{"compound": "zinc-blende GeSi", "space_group": "F4̄3m", "system": "In substituting for Si (InSi), ordered host, 1×10²⁰ defects per cm³ in charge state -1, at 300 K, within the RTA, excluding free-carrier scattering", "method": "HSE06 (partly with r²SCAN force constants) + T-matrix and Boltzmann transport", "remark": "the same calculation in r2SCAN missed its lab check on dopants that give free carriers; the real, disordered material conducts heat much less well", "upper cutoff frequency for 50% of the cumulative phonon thermal conductivity [THz]": 1.4, "mean free path below which phonons carry 50% of the heat [nm]": 540}
{"compound": "breaking of the germanium-germanium bond in Ge(GeH₃)₃-GeH₃ (a molecular model of germanium) by the HF₂⁻ ion in water", "system": "explicit solvation by 3 extra waters, 1 molar etchant, direct channel, not via an adduct", "method": "ωB97M-V/SMD//B3LYP-D4", "remark": "this method missed its lab check", "G(reactant complex) − G(separated reactants) at 25 °C [kJ/mol]": 29.0, "Gibbs free energy of the intermediate (bond cleaved, new group on the central atom) relative to the separated reactants at 25 °C [kJ/mol]": 153.7, "ΔG(TS2, 2 H transfers) vs. separated reactants at 25 °C [kJ/mol]": 169.6, "Gibbs free energy of the product complex relative to the separated reactants at 25 °C [kJ/mol]": 40.9}
{"compound": "sapphire (Al₂O₃)", "system": "Zr substituting for Al (ZrAl), +1 charge state, 1 × 10²⁰ defects per cm³, excluding phonon scattering by free carriers", "method": "HSE06 (partly with r²SCAN force constants) + T-matrix and Boltzmann transport", "remark": "the same calculation in r2SCAN missed its lab check on dopants that give free carriers; the defect's scattering is probably a little low", "mean inverse phonon lifetime at 2 THz from defect-induced force-constant changes alone [ns⁻¹]": 0.47, "mean inverse phonon lifetime at 3 THz from defect-induced force-constant changes alone [ns⁻¹]": 2.7, "mean inverse phonon lifetime at 4 THz from defect-induced force-constant changes alone [ns⁻¹]": 11, "mean inverse phonon lifetime at 6 THz from defect-induced force-constant changes alone [ns⁻¹]": 140, "mean inverse phonon lifetime at 8 THz from defect-induced force-constant changes alone [ns⁻¹]": 120, "mean inverse phonon lifetime at 12 THz from defect-induced force-constant changes alone [ns⁻¹]": 120}
{"compound": "clean W(110) vs. a-Si₃N₄, σ(NH₂) = 4.3 nm⁻², σ(NH) = 4.3 nm⁻²", "system": "initial uptake of Mo(CO)6 after the inhibitor benzenethiol (100 Pa; a layer with a one-molecule gap in each cell wherever it stays), p_precursor = 10 Pa", "method": "transition-state theory on r²SCAN+rVV10 (no better than guessing on published processes)", "remark": "this method missed its lab check on sticking probabilities; first steps on ideal surfaces, not a film's selectivity; one patch of a glass that a learned potential made; the slab has a lower form; this approach missed its lab check on selectivity; uptake on W(110) may be too high", "log10 of the uptake selectivity for W(110) over Si₃N₄ (ratio of rates) at 150 °C": 11.8, "log10 of the uptake selectivity for W(110) over Si₃N₄ (ratio of rates) at 250 °C": 10.3, "log10 of the uptake selectivity for W(110) over Si₃N₄ (ratio of rates) at 350 °C": 9.3}
{"compound": "pristine Ir(111) surface", "system": "reaction MoO2Cl* → MoO2* + Cl* (further dissociation; following MoO2Cl2 → MoO2Cl* + Cl*; the grafted Mo is bonded to three Ir of the surface), 1.02 nm² supercell", "method": "rev-vdW-DF2//r²SCAN+rVV10", "remark": "not checked against measurements", "reaction energy ΔE [eV]": 0.46, "best-site reaction energy to the product, among the sites sampled [eV]": 0.40}
{"compound": "initially clean asymmetric-dimer Si(100)-p(2×2) with F added to a coverage of 10.2 × 10¹⁴ atoms/cm²", "system": "recoil ejection of F from the surface, F recoil perpendicular to and away from the surface, outermost site, 1 F–Si surface bond, cell area 1.18 nm², 0 K", "method": "DFT-r2SCAN", "bond length d_F–Si to the substrate before the impulse [Å]": 1.60, "pre-recoil Bader charge QB of the F that receives the kick [e]": -0.83}
{"compound": "electron-impact ion-pair formation from gas-phase AgCl(NH₃) giving Ag(NH₃)⁺ and Cl⁻", "method": "PBE0-D3(BJ)//ωB97X-D3(BJ)", "remark": "not checked against measurements", "thermochemical onset at 0 K [eV]": 6.51}
{"compound": "wurtzite BeO", "space_group": "P63mc", "system": "La on Be's site", "method": "DD-RSH-CAM", "remark": "this charge state isn't settled", "dNN(La–O) at q = +2 [Å]": 2.12, "off-centre displacement of the La atom at charge +2 [Å]": 0.06, "dNN(La–O) at q = +1 [Å]": 2.13, "off-centre displacement of the La atom at charge +1 [Å]": 0.06, "dNN(La–O) at q = 0 [Å]": 2.19, "off-centre displacement of the La atom at charge 0 [Å]": 0.10}
{"compound": "4H-SiC", "system": "P substituting for Si adjacent to a Si monovacancy (PSi–VSi), 4H polytype, charge -1, spin 1, on the hexagonal site of Si and the quasi-cubic site of Si, about Cs symmetry, nucleus: Si with 4 C at 1.82 to 1.92 Å, 3.68 Å from the atom with the most spin", "method": "PBEsol on HSE06 geometries", "local spin population from Voronoi analysis [electrons]": 0.007}
{"compound": "amorphous In-Ga-Zn oxide (In:Ga:Zn = 3:2:1)", "system": "O atom (bonded to 3 In; 3.24 Å from the defect) at interstitial H (charge -1; as H on metal; nearest metals In at 1.7 Å, Zn at 2.8 Å, In at 3.1 Å, Ga at 3.2 Å and Ga at 3.2 Å)", "method": "HSE06 on r²SCAN geometries", "remark": "such values missed their lab check; a learned potential made the glass; usually not the lowest form at this charge", "nuclear quadrupole coupling constant C_Q of ¹⁷O [MHz]": 5.13}
{"compound": "splitting of adsorbed COOH into adsorbed CO₂ and one hydrogen adatom on the silicon-terminated (101̄1) plane of hexagonal MoSi₂", "method": "harmonic transition-state theory on rev-vdW-DF2", "remark": "this method missed its lab check on barriers; the surface itself rearranges", "log10 of the forward rate constant in s⁻¹ at 200 °C": 5.1, "log10 of the forward rate constant in s⁻¹ at 300 °C": 6.5, "log10 of the forward rate constant in s⁻¹ at 400 °C": 7.5}
{"compound": "polar orthorhombic (Pca21) Hf0.5Zr0.5O2 with Si on 6.25% of the cation sites", "system": "(111) film at 0% biaxial strain, one quasi-random Hf15Zr15Si2O64 cell", "method": "r²SCAN+rVV10", "remark": "not checked against measurements", "theoretical band gap (counting any defect levels) [eV]": 4.5}
{"compound": "Cu", "space_group": "Fm3̄m", "system": "P at an interstitial site (Pᵢ)", "method": "RPBE + defect scattering theory", "remark": "a host atom left its site as it relaxed", "specific residual resistivity (dilute limit) [μΩ cm per at.%]": 9.36}
{"compound": "neutral Se atom interacting with a neutral Ir atom in vacuum", "system": "classical trajectories on the repulsive branch of the lowest potential curve found, at the stated c.m. energy", "method": "scalar-relativistic CCSD(T)", "remark": "not checked against measurements", "momentum-transfer cross section at 100 eV [Å²]": 4.74, "momentum-transfer cross section at 300 eV [Å²]": 3.15, "momentum-transfer cross section at 1000 eV [Å²]": 1.78, "momentum-transfer cross section at 3000 eV [Å²]": 0.990}
{"compound": "amorphous InGaZnO4 with 6.9 OH per nm²", "system": "reaction O-H* + Ru(tmm)(CO)3 → O-Ru(CO)3(tmm·H)* (Ru(tmm)(CO)3 = tricarbonyl(trimethylenemethane)ruthenium) at a full inhibitor layer of (dimethylamino)trimethylsilane (bound by SiMe3(NMe2) + H* → SiC3H9* + C2H7N; 3.4 per nm²), less one molecule per cell,, 1.16 nm² cell, gas at 10 Pa", "method": "transition-state theory on optB88-vdW//r²SCAN+rVV10", "remark": "not checked against measurements; from a constrained structure, not a true saddle; one patch of a glass that a learned potential made; the product can fall back, so it assumes a further step that takes 1 s; the slab has a lower form; the true top may be higher; with estimated vibrations", "log10(net TOF / s⁻¹) at 150 °C, without competing reactions": -27.5, "log10(net TOF / s⁻¹) at 250 °C, without competing reactions": -24.9, "log10(net TOF / s⁻¹) at 350 °C, without competing reactions": -23.1}
{"compound": "InAuCa", "space_group": "Pnma", "system": "r2SCAN cell and atomic positions, with c > a > b", "method": "r²SCAN+SOC + Boltzmann transport with a constant mean free path", "remark": "the same calculation in r2SCAN missed its lab check", "low-field ordinary Hall constant at 295 K for a field applied along the a direction (positive if hole-like) [×10⁻¹⁰ m³/C]": 0.064, "ordinary Hall coefficient for B ∥ b and ωcτ ≪ 1 at 295 K (RH < 0 for electrons) [×10⁻¹⁰ m³/C]": -7.69, "low-field ordinary Hall coeff. (295 K, B ∥ c, n-type negative) [×10⁻¹⁰ m³/C]": -4.91, "ordinary Hall effect (OHE) coefficient averaged over orientations at 295 K (weak field, negative for electrons) [×10⁻¹⁰ m³/C]": -4.18}
{"compound": "La_Hf–V_O complex at the 180° (010) domain wall in orthorhombic Pca2_1 Hf₀.₅Zr₀.₅O₂", "system": "tetragonal distortion pattern retained, polar layers in registry, alternating cation planes along [001], q = +1, defect pair at fractional coordinates (0, 0, 0) and (-0.25, -0.25, 0.25) of the nonpolar parent, 3-coordinate O site, 53 Å² of wall per pair, wall migration without oxygen leaving its cation tetrahedron", "method": "r²SCAN+rVV10", "remark": "not checked against measurements", "Eb of the pristine domain wall (same wall area) [eV]": 0.141}
{"compound": "bare TiN(100) surface", "system": "C atom (bonded to 2 H, C and Al, and to Ti of the surface) of intact adsorbed AlEt3, 0.86 nm⁻² coverage", "method": "PBEsol ΔSCF on r²SCAN+rVV10 geometries", "remark": "not checked against measurements; the hole is probably overscreened in this small cell", "core-level C 1s binding-energy shift (relative to C bonded to 2 H, C and Al in gaseous AlEt3, after adding the adsorbate-free surface's work function) [eV]": -1.92}
{"compound": "monoclinic ZrO₂ of space group P21/c doped with Ga (3.12% of cation sites) and Sc (3.12% of cation sites), compensated by vacancies on 1.56% of O sites", "system": "zero stress, one Zr₃₀GaScO₆₃ special quasirandom structure (SQS)", "method": "HSE06 on r²SCAN+rVV10 geometries", "remark": "not checked against measurements", "shift of the highest occupied level from its position in the polar Pca2_1 phase, using anion alignment [eV]": -0.01, "conduction-band offset relative to the polar Pca21 phase (anion-aligned) [eV]": 0.09}
{"compound": "asymmetric 33.6° grain boundary (-2 -13 5)/(-3 -3 2) (Σ33) in bcc Nb", "method": "LAK + Landauer transport", "remark": "the same calculation in r2SCAN missed its lab check; a form of nearly equal energy has another resistance", "areal resistance [fΩ m²]": 0.589, "average electron reflection coefficient, incident from the (2̄ 1̄3 5) grain [%]": 52.7, "average electron reflection coefficient, incident from the (3̄ 3̄ 2) grain [%]": 51.9, "area-normalised Landauer conductance, G/A [×10¹⁵ S/m²]": 0.8880}
{"compound": "gas-phase dissociative electron attachment e⁻ + InCl2(OPh) → InCl(OPh)⁻ + Cl", "method": "r²SCAN-D4//ωB97X-D3(BJ)", "remark": "not checked against measurements", "thermochemical onset at 0 K [eV]": 0.29}
{"compound": "La3GaBr3", "space_group": "Pm-3m", "system": "r2SCAN structure", "method": "r²SCAN + Boltzmann transport with a constant relaxation time", "remark": "this method missed its lab check on Hall coefficients for a constant mean free path; without dispersion, so weakly bound layers or chains may lie too far apart", "ordinary Hall coefficient R0 in the weak-field limit at 295 K (negative for electron-like carriers) [×10⁻¹⁰ m³/C]": -4.95}
{"compound": "methylated a-SiO₂ representing SiOCH, with surface densities of 2.8 nm⁻² for Si-CH₃ and 1.4 nm⁻² for OH", "system": "reaction [C5H9O2]* + Ru(tmm)(CO)3 → [C5H9O2]Ru(tmm)(CO)2* + CO (Ru(tmm)(CO)3 = tricarbonyl(trimethylenemethane)ruthenium) at a full inhibitor layer of pivalic acid (bound by tBuCOOH + OH* → C5H9O2* + H2O; 0.7 per nm²), surface cell area 1.45 nm²", "method": "optB88-vdW//r²SCAN+rVV10", "remark": "not checked against measurements; one patch of a glass that a learned potential made; the slab may have a lower form", "reaction energy from the separated reactants to the adsorbed products [eV]": 1.12, "reaction energy from the separated reactants to the separated products [eV]": 1.13}
{"compound": "amorphous In-Zn oxide (In:Zn = 1:1)", "system": "O atom (bonded to 3 In and 1 Zn; to 2 In and 1 Zn without the defect; 3.86 Å from the defect) at an O vacancy (charge 0; the missing O was bonded to 2 In and 1 Zn; nearest metals In at 1.7 Å, Zn at 1.7 Å, In at 1.8 Å, Zn at 3.4 Å and Zn at 3.5 Å)", "method": "HSE06 on r²SCAN geometries", "remark": "such values missed their lab check; a learned potential made the glass", "nuclear quadrupole coupling constant C_Q of ¹⁷O [MHz]": 4.20}
{"compound": "amorphous oxide of In and Zn in the atomic ratio 1:3", "system": "In atom (bonded to 5 O; 3.96 Å from the defect) at interstitial H (charge -1; as H on metal; nearest metals Zn at 1.6 Å, Zn at 1.9 Å, In at 2.7 Å, Zn at 2.9 Å and Zn at 2.9 Å)", "method": "DFT-r2SCAN", "remark": "not checked against measurements; a learned potential made the glass; usually not the lowest form at this charge; includes a lasting rearrangement of the glass; without the cell's charged background, about 0.2 eV higher per unit of positive charge; with the core hole its sign may differ", "initial-state In 1s core-level shift (CLS) from the mean In binding energy in the defect-free film [eV]": 0.49, "initial-state In 1s core-level binding energy shift relative to the same atom in the defect-free structure [eV]": 0.06}
{"compound": "gaseous FeS", "system": "name: iron monosulfide", "method": "CCSD(T)//ωB97X-D3(BJ)", "remark": "not checked against measurements", "IP_vert [eV]": 7.97, "EA (vertical) [eV]": 1.73}
{"compound": "6R-CaSi2", "space_group": "R-3m", "method": "DFT-HSE06", "remark": "not checked against measurements", "resistivity–mean free path product for transport along a, constant-λ approximation [×10⁻¹⁶ Ω m²]": 41.0, "ρ₀λ product along c (constant mean free path approximation) [×10⁻¹⁶ Ω m²]": 82.5, "ρλ averaged over directions at constant λ [×10⁻¹⁶ Ω m²]": 49.3}
{"compound": "adsorbed layer of OH on Al-terminated Al₃Ta(110)", "system": "supercell area of 1.4 nm²", "method": "optB88-vdW//rev-vdW-DF2", "remark": "not checked against measurements; the surface itself rearranges; lies above a mixture of thinner and denser layers in rev-vdW-DF2", "adlayer formation energy per adsorbate at 6.5/nm², with gaseous H₂O and H₂ as reference states [eV]": -1.55, "adlayer formation energy per adsorbate at 8.6/nm², with gaseous H₂O and H₂ as reference states [eV]": -1.52, "adlayer formation energy per adsorbate at 10.8/nm², with gaseous H₂O and H₂ as reference states [eV]": -1.55, "adlayer formation energy per adsorbate at 15.1/nm², with gaseous H₂O and H₂ as reference states [eV]": -1.39}
{"compound": "wurtzite AlN alloyed with Mg and Ge at 12.5% and 12.5% of the cation sites, respectively", "system": "fully relaxed, single Al₃₆Mg₆Ge₆N₄₈ SQS, single domain", "method": "DFT-HSE06", "remark": "not checked against measurements", "C11 [GPa]": 370, "C12 [GPa]": 132, "C13 [GPa]": 103, "C33 [GPa]": 347, "C44 [GPa]": 111}
{"compound": "the gas-phase dissociative ionization e⁻ + GeH2Et2 → GeH2Et + C2H5⁺ + 2 e⁻", "method": "ωB97M-V//ωB97X-D3(BJ)", "remark": "not checked against measurements", "thermochemical onset at 0 K [eV]": 11.16}
{"compound": "monolayer of GeSe isostructural with SnS", "system": "at +2% strain along the armchair axis with the other axis held, uniform polarization reversal at fixed lattice, s is the path length over all atoms", "method": "r²SCAN+rVV10", "remark": "not checked against measurements", "armchair-direction polar displacement of the metals at reaction coordinate s = 0.21 Å [Å]": 0.53, "armchair-direction polar displacement of the metals at reaction coordinate s = 0.43 Å [Å]": 0.38, "armchair-direction polar displacement of the metals at reaction coordinate s = 0.65 Å [Å]": 0.23, "armchair-direction polar displacement of the metals at reaction coordinate s = 0.98 Å [Å]": 0.04, "armchair-direction polar displacement of the metals at reaction coordinate s = 1.28 Å [Å]": 0.00}
{"compound": "the reactant complex of the gas-phase reaction RuO4 + Si(NH2)(OSiH3)3 → RuO3(OSi(OSiH3)3)(NH2)", "system": "singlet; second reactant: a molecular model of an amino group on oxide; surface modeled: silicon oxynitride", "method": "ωB97X-D3(BJ)", "entropy with respect to the infinitely separated reactants (298 K, 1 bar) [J/(mol K)]": -165.6, "net Hirshfeld charge on the first reactant moiety [e]": 0.01}